| formula | system | theory | remark | result |
|---|---|---|---|---|
| H/RuAl(100) (Al-terminated surface) | weakest-bound H at 9.8 atoms/nm² (7/cell), most stable site, others still adsorbed | rev-vdW-DF2 | - | maximum host-atom displacement induced by all H atoms in the cell 0.26 Å; substrate deformation energy per supercell caused by all its H atoms 0.70 eV |
| subsurface interstitial O under the Si-terminated tetragonal WSi2(112) surface | 1.2 O atoms/nm², most stable site 2.15 to 4.3 Å deep | rev-vdW-DF2 | - | maximum displacement of the host atoms 0.45 Å; host strain energy E_strain 1.71 eV |
| subsurface interstitial O under the Si-terminated C54-TiSi2(111) surface | axes a < b < c, the most weakly bound atom of an adsorbed layer of 10.3 O atoms/nm² (7 per cell), with the others left on the surface, most stable site up to 2.15 Å deep | rev-vdW-DF2 | the clean surface is partly reconstructed; metastable, as a structure with another adatom moved lies lower | maximum host-atom displacement induced by all O atoms in the cell 1.23 Å; substrate deformation energy per supercell caused by all its O atoms 4.58 eV |
| Si-terminated IrSi(011) with N at the transition state for inward diffusion | axes b < a < c, 1.3 N atoms/nm², between its most stable site on the surface and that up to 2.15 Å deep | rev-vdW-DF2 | a whole plane shifted sideways, so it may depend on the slab's size | maximum displacement of the host atoms 0.69 Å; host strain energy E_strain 1.27 eV |
| subsurface interstitial B under the ferromagnetic Co(0001) surface | 2.1 B atoms/nm², lowest-energy site within 2.15 Å below the surface | rev-vdW-DF2 | - | maximum displacement of the host atoms 1.02 Å; host strain energy E_strain 1.58 eV |
| the transition state for diffusion of O into the Ta(110) surface | 1.6 O atoms/nm², between its most stable site on the surface and that up to 2.15 Å deep | rev-vdW-DF2 | - | maximum displacement of the host atoms 0.54 Å; host strain energy E_strain 1.01 eV |
| atomic F on the Al(111) surface | 2.0 F atoms/nm², most stable site | rev-vdW-DF2 | has an imaginary mode, so a lower structure may lie near | maximum displacement of the host atoms 0.67 Å; host strain energy E_strain 0.27 eV |
| transition state for diffusion of H into the stepped Mo(321) surface | most weakly bound H adatom at a coverage of 14.4 atoms/nm² (8 per cell), the rest remaining adsorbed, between its most stable surface site and its most stable subsurface site within 2.15 Å of the surface | rev-vdW-DF2 | - | maximum host-atom displacement induced by all H atoms in the cell 0.22 Å; substrate deformation energy per supercell caused by all its H atoms 0.70 eV |
| H absorbed interstitially just under the Al-terminated (001) surface of CuAl₂ (θ phase) | weakest-bound of 7 H_ads per cell (9.6 nm⁻²) taken to its lowest-energy H_sub site ≤ 2.15 Å deep, the rest remaining H_ads | rev-vdW-DF2 | - | maximum host-atom displacement induced by all H atoms in the cell 0.63 Å; substrate deformation energy per supercell caused by all its H atoms 1.33 eV |
| interstitial fluorine just below the platinum (111) surface | 2.1 F atoms/nm², lowest-energy site within 2.15 Å below the surface | rev-vdW-DF2 | metastable, as a structure with a displaced host atom lies lower | maximum displacement of the host atoms 1.02 Å; host strain energy E_strain 2.20 eV |
| the transition state for diffusion of H into the Ru(10-10) surface | 1.4 H atoms/nm², between its most stable site on the surface and that up to 2.15 Å deep | rev-vdW-DF2 | - | maximum displacement of the host atoms 0.22 Å; host strain energy E_strain 0.39 eV |
| subsurface interstitial N under the Si-terminated hexagonal MoSi2(10-11) surface | 1.4 N/nm², most stable site at a depth of 2.15–4.3 Å | rev-vdW-DF2 | - | maximum displacement of the host atoms 0.65 Å; host strain energy E_strain 1.63 eV |
| interstitial nitrogen just below the rhodium (111) surface | 1.8 N atoms/nm², lowest-energy site within 2.15 Å below the surface | rev-vdW-DF2 | - | maximum displacement of the host atoms 0.35 Å; host strain energy E_strain 1.31 eV |
| interstitial boron just below the Ni/Si-terminated (111) surface of NiSi | axes b < a < c, 1.3 B atoms/nm², most stable site up to 2.15 Å deep | rev-vdW-DF2 | - | maximum displacement of the host atoms 0.40 Å; host strain energy E_strain 0.64 eV |
| subsurface interstitial H under the Si-terminated NiSi2(111) surface | 2.0 H atoms/nm², most stable site 2.58 to 5.16 Å deep | rev-vdW-DF2 | - | maximum displacement of the host atoms 0.33 Å; host strain energy E_strain 0.34 eV |
| atomic carbon on Nb(110) | 1.6 C atoms per nm², energetically preferred site | rev-vdW-DF2 | - | maximum displacement of the host atoms 0.40 Å; host strain energy E_strain 0.70 eV |
| subsurface N (interstitial) at stepped Ir(211) | 1.4 N/nm², most stable site at a depth of 2.15–4.3 Å | rev-vdW-DF2 | - | maximum displacement of the host atoms 0.28 Å; host strain energy E_strain 1.84 eV |
| interstitial boron just below the Co/Si-terminated (100) surface of CoSi | 1.3 B atoms/nm², lowest-energy site within 2.15 Å below the surface | rev-vdW-DF2 | a host atom moved far off its site; metastable, as a structure with a displaced host atom lies lower | maximum displacement of the host atoms 1.32 Å; host strain energy E_strain 2.32 eV |
| subsurface interstitial O under the Pd(111) surface | 1.7 O atoms/nm², most stable site up to 2.15 Å deep | rev-vdW-DF2 | - | maximum displacement of the host atoms 0.71 Å; host strain energy E_strain 1.00 eV |
| atomic H on the Ru/Si-terminated CsCl-type RuSi(110) surface | 1.4 H atoms per nm², energetically preferred site | rev-vdW-DF2 | - | maximum displacement of the host atoms 0.06 Å; host strain energy E_strain 0.05 eV |
| interstitial boron just below the Al/Ni-terminated (110) surface of NiAl | 1.4 B atoms/nm², lowest-energy site within 2.15 Å below the surface | rev-vdW-DF2 | - | maximum displacement of the host atoms 1.18 Å; host strain energy E_strain 1.44 eV |
| N adatom on the mixed Al/Sc-terminated Al₃Sc(111) surface | weakest-bound N at 4.6 atoms/nm² (4/cell), most stable site, others still adsorbed | rev-vdW-DF2 | - | maximum host-atom displacement induced by all N atoms in the cell 0.65 Å; substrate deformation energy per supercell caused by all its N atoms 1.23 eV |
| atomic hydrogen incorporated interstitially just below the Si-terminated (101̄2) facet of TaSi₂ | 1.0 H atoms/nm², lowest-energy site within 2.15 Å below the surface | rev-vdW-DF2 | - | maximum displacement of the host atoms 0.83 Å; host strain energy E_strain 0.53 eV |
| atomic silicon on Cu(111) | 2.0 Si atoms per nm², energetically preferred site | rev-vdW-DF2 | - | maximum displacement of the host atoms 0.06 Å; host strain energy E_strain 0.05 eV |
| the transition state for diffusion of O into the Al-terminated γ-TiAl(110) surface | indices of the four-atom cell, the most weakly bound atom of an adsorbed layer of 4.4 O atoms/nm² (3 per cell), with the others left on the surface, between its most stable site on the surface and that up to 2.15 Å deep | rev-vdW-DF2 | - | maximum host-atom displacement induced by all O atoms in the cell 0.63 Å; substrate deformation energy per supercell caused by all its O atoms 1.38 eV |
| Si-terminated CoSi₂(111) with F at the transition state for inward diffusion | between the most stable absorbed states of F at depths ≤ 2.58 Å and 2.58–5.16 Å, at 2.0 atoms/nm² | rev-vdW-DF2 | - | maximum displacement of the host atoms 0.78 Å; host strain energy E_strain 2.72 eV |
| interstitial hydrogen just below the Al/Rh-terminated (110) surface of RhAl | weakest-bound of 8 H_ads per cell (10.6 nm⁻²) taken to its lowest-energy H_sub site ≤ 2.15 Å deep, the rest remaining H_ads | rev-vdW-DF2 | - | maximum host-atom displacement induced by all H atoms in the cell 0.20 Å; substrate deformation energy per supercell caused by all its H atoms 0.57 eV |
| subsurface interstitial Cl under the Al-terminated Al3Ta(110) surface | 1.4 Cl atoms/nm², most stable site 2.15 to 5 Å deep | rev-vdW-DF2 | metastable, as a structure with a displaced host atom lies over 1 eV lower | maximum displacement of the host atoms 0.79 Å; host strain energy E_strain 3.30 eV |
| Sc-terminated ScSi(010) with H at the transition state for inward diffusion | axes c < a < b, 1.7 H atoms/nm², between its most stable site on the surface and that up to 2.15 Å deep | rev-vdW-DF2 | - | maximum displacement of the host atoms 0.22 Å; host strain energy E_strain 0.19 eV |